First-principles data

Within r2SCAN+rVV10, tetragonal (P42/nmc) Hf0.5Zr0.5O2 with Al on 6.25% of the cation sites and Cl on 3.12% of the anion sites (stress-free, one quasi-random Hf15Zr15Al2O62Cl2 cell) (remark: this method missed its lab check; the tetragonal cell is distorted, and is tetragonal only on average; the cell is held, and may deform if free) is found to have a mean static relative permittivity at constant strain of 58.5, a smallest principal component of the clamped static dielectric tensor of 18.4, an ε2^S (static, ε1^S ≤ ε2^S ≤ ε3^S, principal values) of 65.9 and a largest principal static εr at constant strain of 91.3.

Within DFT-LDA, an anatase cell of 16 TiO2 units with 4 of its Ti sites occupied by Sb and 1 left vacant (lowest-energy arrangement identified, zero stress, space group P1, ideal anatase setting with a ≤ b, monodomain, clamped (constant-strain) response at 0 K) (remark: the same calculation in r2SCAN+rVV10 missed its lab check) is found to have a mean static relative permittivity of 26.5, an εs along a of 27.9, a b-axis static dielectric constant of 33.7 and a static permittivity εc of 17.8.

Within r²SCAN, polar orthorhombic (Pca21) ZrO2 with Ca on 3.12% of the cation sites and W on 3.12% of the cation sites (stress-free, one quasi-random Zr30CaWO64 cell) is found to have a mean static relative permittivity at constant strain of 27.0, a static dielectric constant along the long a axis at fixed strain of 22.4, a static dielectric tensor component ε22 at constant strain of 29.1 and a static dielectric constant along the polar c axis at fixed strain of 29.4.

Sc-doped polar orthorhombic Hf0.25Zr0.75O2 (Pca2₁) with Sc on 12.5% of cation sites and charge-compensating vacancies on 3.12% of O sites (relaxed lattice parameters and positions (zero stress), one Zr21Hf7Sc4O62 SQS, no configurational averaging) was studied in HSE (remark: the polar phase is strongly distorted), where its mean static relative permittivity at constant strain equals 27.3, its static dielectric constant along the long a axis at fixed strain equals 20.3, its static dielectric tensor component ε22 at constant strain equals 25.5 and its static dielectric constant along the polar c axis at fixed strain equals 36.1.

tetragonal (P42/nmc) ZrO2 with Si on 3.12% of the cation sites and Ti on 3.12% of the cation sites (stress-free, one quasi-random Zr30SiTiO64 cell) was studied in DFT-LDA (remark: the same calculation in r2SCAN+rVV10 missed its lab check), where its mean static relative permittivity at constant strain equals 38.0, its smallest principal component of the clamped static dielectric tensor equals 23.8, its ε2^S (static, ε1^S ≤ ε2^S ≤ ε3^S, principal values) equals 43.0 and its largest principal static εr at constant strain equals 47.3.

Within HSE, Eu-doped polar orthorhombic ZrO2 (Pca2₁) with Eu on 6.25% of cation sites and charge-compensating vacancies on 1.56% of O sites (relaxed lattice parameters and positions (zero stress), one Zr30Eu2O63 SQS, no configurational averaging) is found to have a mean static relative permittivity at constant strain of 26.5, a static dielectric constant along the long a axis at fixed strain of 21.0, a static dielectric tensor component ε22 at constant strain of 27.1 and a static dielectric constant along the polar c axis at fixed strain of 31.5.

Within GGA-PBEsol, t-HfO2 (space group P42/nmc) co-doped with 6.25% Al and 6.25% Gd on cation sites plus 3.12% compensating V_O per O site (relaxed lattice parameters and positions (zero stress), one Hf28Al2Gd2O62 SQS, no configurational averaging) (remark: the same calculation in r2SCAN+rVV10 missed its lab check; the tetragonal cell is distorted, and is tetragonal only on average) is found to have a mean static relative permittivity at constant strain of 27.4, a smallest principal component of the clamped static dielectric tensor of 23.8, an ε2^S (static, ε1^S ≤ ε2^S ≤ ε3^S, principal values) of 25.5 and a largest principal static εr at constant strain of 33.0.

a rutile TiO2 supercell (16 formula units) with 1 Ga and 1 V substituting for Ti atoms (T = 0 K, single domain, strain fixed at the zero-stress geometry, most favorable configuration found, SG Cm, ideal rutile cell axes, a ≤ b) was studied in GGA-PBEsol (remark: the same calculation in r2SCAN+rVV10 missed its lab check; the cell is polar, so this may be a frozen ferroelectric's response; undoped rutile TiO2 comes out much too soft), where its mean static relative permittivity equals 244, its εs along a equals 224, its b-axis static dielectric constant equals 224 and its static permittivity εc equals 283.

Within DFT-LDA, a cell of 16 SrO formula units in the NaCl structure with 1 Ba substituting for Sr (stress-free, space group Im-3m, pseudocubic axes a ≤ b ≤ c, single domain at 0 K and fixed strain) (remark: the same calculation in r2SCAN+rVV10 missed its lab check) is found to have a mean static relative permittivity of 20.5, an εs along a of 20.5, a b-axis static dielectric constant of 20.5 and a static permittivity εc of 20.5.

Within HSE, cation–anion codoped Pca2₁ Hf0.5Zr0.5O2 (Gd on 12.5% of cation sites, F on 6.25% of anion sites) (relaxed lattice parameters and positions (zero stress), one Hf14Zr14Gd4O60F4 SQS, no configurational averaging) is found to have a mean static relative permittivity at constant strain of 22.2, a static dielectric constant along the long a axis at fixed strain of 19.6, a static dielectric tensor component ε22 at constant strain of 22.9 and a static dielectric constant along the polar c axis at fixed strain of 24.2.

Within r2SCAN+rVV10, tetragonal (P42/nmc) Hf0.5Zr0.5O2 with Ag on 6.25% of the cation sites and compensating vacancies on 4.69% of the O sites (stress-free, one quasi-random Hf15Zr15Ag2O61 cell) (remark: this method missed its lab check; the tetragonal cell is distorted, and is tetragonal only on average) is found to have a mean static relative permittivity at constant strain of 28.3, a smallest principal component of the clamped static dielectric tensor of 25.5, an ε2^S (static, ε1^S ≤ ε2^S ≤ ε3^S, principal values) of 28.4 and a largest principal static εr at constant strain of 31.1.

Within GGA-PBEsol, CaTiO3 in the perovskite structure with 1 Bi and 1 Sc substituting for Ca and Ti, respectively, per 8 f.u. (single stress-free SQS, space group P1, pseudocubic axes a ≤ b ≤ c, single-domain response at 0 K and constant strain) (remark: the same calculation in r2SCAN+rVV10 missed its lab check; the perovskite cell's tilts and polarity may come from its cation order; functionals disagree on how polar it is; the cell is polar, so this may be a frozen ferroelectric's response; r2SCAN+rVV10 overestimates undoped CaTiO3's permittivity) is found to have a mean static relative permittivity of 122, an εs along a of 126, a b-axis static dielectric constant of 141 and a static permittivity εc of 96.8.